Calculated properties

Task: estimate the r²SCAN+rVV10 result for K2MnF8 [Pnma].
Answer: calculated density 3.35 g/cm3, formation energy with respect to competing phases 234 meV/atom and cohesive energy (E_coh) 3.40 eV per atom

Q: What does r2SCAN give for Be2Ge2SbP3 [C2]?
A: The net magnetization is 0.00 μ_B/atom.

Task: estimate the r2SCAN result for the (113) surface of CaYPt4Si4 [P4mm].
Answer: surface formation energy 1.30 J m⁻²

Task: estimate the r2SCAN result for the (111) surface of Mg7Sc16VO32 [P-43m] (remark: may be polar).
Answer: surface formation energy 1.59 J m⁻²

Q: What does HSE06 with spin-orbit coupling give for Sr3AlSb3 [Cmce]?
A: The computed bandgap is 0.83 eV.
When it is measured, the band gap is 0.7 eV.

Q: What does an optimally tuned hybrid with spin-orbit coupling give for Rb2TiW3O12 [R-3m]?
A: The computed bandgap is 3.98 eV.

Q: What does r2SCAN give for Cu in an interstitial position (Cu_i) in Ta3Si [P42/n]?
A: The Cu binding energy (one added atom) is -3.25 eV, the relaxation volume of one Cu interstitial is 14.6 Å^3 and the difference in total cell magnetic moment (with minus without one interstitial Cu atom) is 0.00 Bohr magnetons.

Task: estimate the r2SCAN result for C49 ZrSi2.
Answer: calculated density 4.87 g/cm3, formation energy with respect to competing phases -4 meV/atom, cohesive energy (E_coh) 5.67 eV per atom and electronic DOS g(E_F) 0.21 per eV per atom
Experiment gives it a density of 4.88 g/cm³ (orthorhombic, theoretical density).

Q: What does HSE06, as a correction to r²SCAN+rVV10 give for the (0001) surface of GaGeTe [P-3m1]?
A: The ionization energy (HSE06) is 4.85 eV and the hybrid-functional (HSE06) electron affinity at the most stable facet is 3.62 eV.

Q: What does r2SCAN give for Sr2FeTaO6 [P21/c]?
A: The maximum local moment m_max is 3.94 Bohr magnetons, the saturation magnetic polarisation J_s is 0.00 T and the magnetic energy difference ΔE = E_other − E_FM (lowest-energy other order) is -31 meV per magnetic atom.

Task: estimate the r²SCAN+U result for Mo2(PO4)(P2O7) [C2].
Answer: computed bandgap 1.13 eV

Task: estimate the the study of a defect (r²SCAN, against HSE06's band edges) result for interstitial C in zinc-blende ZnSe [F-43m].
Answer: defect formation enthalpy at mid-gap E_F under the growth conditions most favourable to the defect 5.63 eV and energy to form the interstitial from its elemental reservoir at a mid-gap Fermi level 5.63 eV

Task: estimate the r²SCAN+rVV10 result for GaSiO3 [P-31m].
Answer: elastic shear modulus 79 GPa and Young's modulus (Y) 203 GPa

Task: estimate the HSE06 result for ScGa(BO3)2 [R-3].
Answer: computed smallest direct band-gap energy E_g,dir 6.68 eV and computed band gap in the presence of spin-orbit coupling 6.51 eV

Task: estimate the DD-r²SCANH result for Tb3GaO6 [Cmc21] (remark: 4f levels left out).
Answer: computed bandgap 6.47 eV

Task: estimate the r²SCAN+rVV10 result for SrIrIn4 [Pmma].
Answer: formation energy per atom -0.48 eV per atom